Compound & Symmetry & Method & Remark & Result \\
\hline
Se2 Te1 & R$\bar{3}$m, No. 166 & r2SCAN+rVV10 & has imaginary modes & most imaginary phonon frequency -15 cm-1; highest phonon frequency 228 cm-1 \\
SrGeN2 & I-42d & DFT-r2SCAN & - & static dielectric constant 14.4 \\